Calculated properties

When KNaZnP$_2$O$_7$ (P2$_1$/c) (ion: Na, by: vacancy, directions: 1) is calculated with a learned potential (on structures that it relaxed and DFT didn't), the migration barrier for Na by vacancies along the easiest path, by a learned potential is 1.50 eV.